Computed values

With r²SCAN, we obtain for Ac2O3 (P-3m1) (no spin) a calculated direct band gap of 4.33 eV. Calculations on the B3RuTi(0001) surface (R-3m) with r²SCAN yield a work function of 4.9 eV. With r²SCAN, we obtain for Ba4CrS8Ti (Pmc2_1) a shear modulus μ of 16 GPa and a tensile modulus of 41 GPa. Calculations on Al4S20Sn3Ta3 (P1) with r²SCAN yield an average volume per atom of 24 Å^3/atom. Calculations on ordered K0.5Li0.5YGeS3 (P-1) with r²SCAN+rVV10 yield a magnetic moment of 0.0 μ_B/atom. Calculations on a neutral S-site vacancy in AcAsBa4S4 (I4/m) (under sulfur-rich conditions) with r²SCAN+rVV10 yield a formation energy E_f of 4.9 eV. With r²SCAN, we obtain for Ag4As6La3Mg2 (P31m) a volumetric mass density of 6.30 g/cm3, a decomposition energy ΔE_d (compound minus competing phases) of 20 meV/atom, an energy of cohesion of 3.83 eV/atom and a total DOS at the Fermi energy of 0.34 per eV per atom. Calculations on O30PoW9 (P-1) with r²SCAN+U yield an average volume per atom of 13 Å^3/atom. Calculations on WMoO6 (P-1) with r²SCAN+U+rVV10 yield a magnetic moment of 0.0 μ_B/atom. Calculations on F2Fe5Mn2O (P2/m) with r²SCAN yield a volumetric mass density of 5.59 g/cm3, a decomposition energy ΔE_d (compound minus competing phases) of 302 meV/atom, an energy of cohesion of 4.39 eV/atom and a total DOS at the Fermi energy of 0.33 per eV per atom. With HSEsol, we obtain for Cd7Mg16S16Se8Sn (Pm) (anion: S) an energy change on hydrolysis to give H2S of -0.24 eV per H₂O. With DFT-LDA, we obtain for Al7Pd16Ti6 (Fm-3m) an average volume per atom of 15 Å^3/atom. With r²SCAN, we obtain for Ir4GeSb3 (P21/m) a volumetric mass density of 13.52 g/cm3, an energy of cohesion of 5.24 eV/atom and a total DOS at the Fermi energy of 0.35 per eV per atom. Calculations on Cs2Rh3RuSb4 (C222) with r²SCAN+rVV10 yield a magnetic moment of 0.0 μ_B/atom. Calculations on NiPSe (P213) with r²SCAN yield an average volume per atom of 15 Å^3/atom. With HSE, we obtain for CsLuO2 (P63/mmc) a calculated electronic band gap of 4.0 eV. Calculations on Na3TeF (Pm-3m) (carriers: electrons) with HSE06 with spin-orbit coupling where it matters yield an average electron effective mass of 0.26 m₀. With r²SCAN, we obtain for AgCu2Se4Ta (P-42m) a volumetric mass density of 6.09 g/cm3, a decomposition energy ΔE_d (compound minus competing phases) of -7 meV/atom and an energy of cohesion of 4.16 eV/atom. With r²SCAN, we obtain for Ir2Mg6O9 (P-31m) a ΔE_f of -2.2 eV/atom. Calculations on Mg24Pt16Zn9 (R3m) with GGA-PBEsol yield a magnetic moment of 0.0 μ_B/atom. Calculations on CaNiO6TaY (P2_1) with r²SCAN+U yield a magnetic moment of 0.0 μ_B/atom. Calculations on CaO3Sr2 (C2/m) with HSE yield a calculated electronic band gap of 4.9 eV. With r²SCAN+U+rVV10, we obtain for Ag15Co15InO38Pt2Sb (P3) a shear modulus μ of 42 GPa and a tensile modulus of 113 GPa. Calculations on V3O7 (trivanadium heptoxide) (Cc) with r²SCAN+rVV10 yield a ΔE_f of -2.5 eV/atom. When V3O7 (C2/c) is measured, the formation enthalpy is -2327.9 kJ/mol (298 K).